Calculated properties

Within r²SCAN+rVV10, monoclinic MgBi₂O₄ (space group P2₁/c, monoclinic) is found to have a mean surface energy of the equilibrium morphology of 0.72 J/m^2, an area fraction of the dominant facet family in the Wulff shape of 57 %, a Wulff shape flatness of 1.01, an elongation of the equilibrium morphology of 1.53, an equilibrium morphology sphericity of 0.88 and a nanoparticle formation energy (size 5 nm) of -1.714 eV atom⁻¹. tetragonal Co₄Fe₄Ti(411) surface (space group I4/mmm, tetragonal) was studied in DFT-r2SCAN, where its surface energy per unit area equals 2.67 J/m^2. cubic PbSr₇O₈ (space group Fm-3m, cubic) was studied in DFT-HSE06, where its ΔHf equals -2.53 eV atom⁻¹. Nb2WMo2O14 (space group Cm) was studied in r²SCAN+rVV10, where its magnetization M equals 0.00 μ_B/atom. Within DFT-HSE06, tetragonal monocalcium silicate (CaSiO₃) (space group I4/mcm, tetragonal) is found to have a calculated Eg (direct) of 5.98 eV. LiMgNiZn3 (space group P63mc) was studied in DFT-HSE06, where its calculated E_gap equals 0.00 eV. cubic Mg₇PbS₈ (space group F-43m, cubic) was studied in DFT-HSE06, where its magnetization M equals 0.00 μ_B/atom. Within r²SCAN+rVV10, orthorhombic CoFeTa₂GeSb (space group I2₁2₁2₁, orthorhombic) is found to have an atomic volume of 16.1 Å³/atom. orthorhombic NiFe₃Zr₂ (space group Pmma, orthorhombic) was studied in DFT-r2SCAN, where its mean energy for a set of vacant lattice sites equals 2.11 eV. cubic HfBaNaSbO₆ (space group F-43m, cubic) was studied in DFT-HSE06, where its magnetization M equals 0.00 μ_B/atom. rhombohedral MnMg₄Ge₃O₁₂ (space group R-3, rhombohedral) was studied in r²SCAN+U, where its ΔHf equals -2.42 eV atom⁻¹. Within DFT-PBEsol, C14 Co₃W₂Si is found to have an atomic volume of 11.7 Å³/atom. Within DFT-r2SCAN, KSc3O5 (space group P-6m2) is found to have a ΔHf of -3.39 eV atom⁻¹. CaLu2ZrTe6 (space group C2/m) was studied in r²SCAN+rVV10, where its formation energy of a surface Te vacancy equals 3.06 eV. Within r²SCAN+rVV10, triclinic RbKNa₂Bi₂Si₂O₁₃C₂ (space group P-1, triclinic) is found to have a m*_DOS,e of 1.23 m₀, a m*_DOS,h of 2.01 m₀, a minimum CB to CB+1 separation ΔE_min around the CBM of 0.02 eV, a smallest principal value of the conduction-band effective mass tensor of 0.83 m₀, an electron effective mass in the heaviest direction of 1.80 m₀ and a splitting between the spin-up and spin-down conduction band minima of 0.00 eV. triclinic cobalt(II) pyrovanadate (Co₂V₂O₇) (space group P-1, triclinic) was studied in DFT-r2SCAN, where its B0 equals 85 GPa. Within r²SCAN+rVV10, triclinic BeZn₃Hg₄Se₈ (space group P1, triclinic) is found to have a magnetization M of 0.00 μ_B/atom. tetragonal InNi₅S₂ (space group I4/mmm, tetragonal) was studied in DFT-r2SCAN, where its calculated density equals 6.59 g/cm3, its energy above the convex hull of competing phases equals 53 meV/atom, its cohesive energy Ec equals 4.24 eV atom⁻¹ and its total density of states (TDOS) at EF equals 0.51 per eV per atom. Within DFT-r2SCAN, monoclinic BaVO₆P (space group P2₁/c, monoclinic) is found to have a magnetization M of 0.00 μ_B/atom. Within DFT-r2SCAN, triclinic IrBaO₄ (space group P-1, triclinic) is found to have a calculated Eg (direct) of 0.59 eV. orthorhombic AuGe₂ (space group Cmcm, orthorhombic) was studied in DFT-r2SCAN, where its ΔHf equals 0.09 eV atom⁻¹. monoclinic Pd₇CuO₁₂ (space group P2/m, monoclinic) was studied in DFT-r2SCAN, where its calculated density equals 7.41 g/cm3, its energy above the convex hull of competing phases equals 33 meV/atom, its cohesive energy Ec equals 3.84 eV atom⁻¹ and its total density of states (TDOS) at EF equals 0.19 per eV per atom. Within DFT-r2SCAN, triclinic InCuSi₄P₄(10-1) surface (space group P1, triclinic) (remark: may be polar) is found to have a surface energy per unit area of 1.13 J/m^2. Within DFT-r2SCAN, hexagonal Zr₂AcN₃ (space group P6₃mc, hexagonal) is found to have an atomic volume of 14.3 Å³/atom.